With ωB97M-V//ωB97X-D3(BJ), we obtain for the gas-phase dissociative ionization e⁻ + nPrOH → C2H5 + CH2OH⁺ + 2 e⁻ (parent molecule: 1-propanol) a thermochemical threshold at 0 K of 11.08 eV.
Calculations on the gas-phase ion-pair formation e⁻ + Sn(CH2tBu)Cl3 → Sn(CH2tBu)Cl2⁺ + Cl⁻ + e⁻ with B2GP-PLYP-D3(BJ)//ωB97X-D3(BJ) (remark: not checked against measurements) yield a thermochemical threshold at 0 K of 7.53 eV.
With PBE0-D3(BJ)//ωB97X-D3(BJ), we obtain for the electron-induced loss of a singly charged bromine cation from gas-phase SiFBr leaving neutral SiF and 2 free electrons (remark: not checked against measurements) a thermochemical threshold at 0 K of 15.66 eV.
Calculations on the gas-phase dissociative electron attachment e⁻ + Y(SH)3 → Y(SH)2 + SH⁻ with CCSD(T)//ωB97X-D3(BJ) (remark: not checked against measurements) yield a thermochemical threshold at 0 K of 1.85 eV.
Calculations on the gas-phase ion-pair formation e⁻ + Zn(MeCp) → Zn⁺ + MeCp⁻ + e⁻ with PBE0-D3(BJ)//ωB97X-D3(BJ) (remark: not checked against measurements) yield a thermochemical threshold at 0 K of 8.33 eV.
Calculations on the gas-phase dissociative ionization e⁻ + GaMe2(NH3) → GaMe2 + NH3⁺ + 2 e⁻ with ωB97M-V//ωB97X-D3(BJ) (remark: not checked against measurements) yield a thermochemical threshold at 0 K of 10.65 eV.
Calculations on the gas-phase ion-pair formation e⁻ + AlH2(SiMe3) → AlH2⁻ + SiMe3⁺ + e⁻ with PBE0-D3(BJ)//ωB97X-D3(BJ) (remark: not checked against measurements) yield a thermochemical threshold at 0 K of 8.04 eV.
With B2GP-PLYP-D3(BJ)//ωB97X-D3(BJ), we obtain for the reaction PCl$_2$(SH)(g) + e⁻ → PCl$_2$⁺(g) + SH⁻(g) + e⁻ (remark: not checked against measurements) a thermochemical threshold at 0 K of 8.98 eV.
With PBE0-D3(BJ)//ωB97X-D3(BJ), we obtain for the gas-phase dissociative ionization e⁻ + MoCl4(OMe) → MoCl4⁺ + OCH3 + 2 e⁻ (remark: not checked against measurements) a thermochemical threshold at 0 K of 10.92 eV.
Calculations on the gas-phase dissociative electron attachment e⁻ + InMe2Et → InMe2 + C2H5⁻ with PBE0-D3(BJ)//ωB97X-D3(BJ) (remark: not checked against measurements) yield a thermochemical threshold at 0 K of 2.73 eV.
Calculations on the electron-induced dipolar dissociation of gaseous AlHFCl into H⁻ and AlFCl⁺ with r2SCAN-D4//ωB97X-D3(BJ) (remark: not checked against measurements) yield a thermochemical threshold at 0 K of 11.08 eV.
With PBE0-D3(BJ)//ωB97X-D3(BJ), we obtain for the gas-phase dissociative ionization e⁻ + TaCl2(NMe2) → TaCl2⁺ + NMe2 + 2 e⁻ (remark: not checked against measurements; a ground state's spin is unsure) a thermochemical threshold at 0 K of 11.64 eV.
With ωB97M-V//ωB97X-D3(BJ), we obtain for the reaction As(NH$_2$)$_3$(g) + e⁻ → As(NH$_2$)$_2$⁺(g) + NH$_2$(g) + 2e⁻ (remark: not checked against measurements) a thermochemical threshold at 0 K of 9.31 eV.
Calculations on the gas-phase ion-pair formation e⁻ + CHCl=CHCl → CHClCH⁺ (rearranged) + Cl⁻ + e⁻ (parent molecule: (Z)-1,2-dichloroethylene) with CCSD(T)//ωB97X-D3(BJ) (remark: not checked against measurements) yield a thermochemical threshold at 0 K of 8.49 eV.
Calculations on the gas-phase electron–ZrHF$_2$ collision process yielding the ZrHF⁺ fragment ion, a neutral F atom and 2 free electrons with CCSD(T)//ωB97X-D3(BJ) (remark: not checked against measurements) yield a thermochemical threshold at 0 K of 14.06 eV.
Calculations on the reaction Cr(PF$_3$)$_3$(g) + e⁻ → Cr(PF$_3$)$_2$⁺(g) + PF$_3$⁻(g) + e⁻ with B2GP-PLYP-D3(BJ)//ωB97X-D3(BJ) (remark: not checked against measurements; a ground state's spin is unsure) yield a thermochemical threshold at 0 K of 6.82 eV.
With r2SCAN-D4//ωB97X-D3(BJ), we obtain for the gas-phase dissociative electron attachment e⁻ + AlMe(nPr) → AlMe + nPr⁻ (remark: not checked against measurements) a thermochemical threshold at 0 K of 1.96 eV.
Calculations on the gas-phase ion-pair formation e⁻ + SnMe → Sn⁺ + CH3⁻ + e⁻ with ωB97M-V//ωB97X-D3(BJ) (remark: not checked against measurements) yield a thermochemical threshold at 0 K of 9.25 eV.
Calculations on the gas-phase ion-pair formation e⁻ + Si(NH2)(NMe2)2 → Si(NMe2)2⁺ + NH2⁻ + e⁻ with PBE0-D3(BJ)//ωB97X-D3(BJ) (remark: not checked against measurements) yield a thermochemical threshold at 0 K of 9.38 eV.
Calculations on the gas-phase dissociative ionization e⁻ + AlF3(py) → AlF3⁺ + pyridine + 2 e⁻ (py: pyridine) with PBE0-D3(BJ)//ωB97X-D3(BJ) (remark: not checked against measurements) yield a thermochemical threshold at 0 K of 15.83 eV.
Calculations on the gas-phase dissociative ionization e⁻ + Si(OH)2(OMe)2 → Si(OH)2(OMe)⁺ + OCH3 + 2 e⁻ with PBE0-D3(BJ)//ωB97X-D3(BJ) (remark: not checked against measurements) yield a thermochemical threshold at 0 K of 11.57 eV.
With ωB97M-V//ωB97X-D3(BJ), we obtain for the electron-induced loss of a singly charged hydrogen cation from gas-phase MoH$_2$F leaving neutral MoHF and 2 free electrons (remark: not checked against measurements) a thermochemical threshold at 0 K of 16.04 eV.
Calculations on the gas-phase dissociative electron attachment e⁻ + i-C3F7I → i-C3F7⁻ + I (parent molecule: heptafluoro-2-iodopropane) with r2SCAN-D4//ωB97X-D3(BJ) (remark: not checked against measurements) yield a thermochemical threshold at 0 K of -0.37 eV.
Calculations on gas-phase negative ion formation via e⁻ + MgF(NH$_2$) → Mg(NH$_2$)⁻ + F with B2GP-PLYP-D3(BJ)//ωB97X-D3(BJ) (remark: not checked against measurements) yield a thermochemical threshold at 0 K of 5.08 eV.